Calculated properties

[r²SCAN+D3(BJ)-ATM+SOC] HfSn3SSe7 (space group P3m1, no. 156): formation energy from the elements = -0.73 eV per atom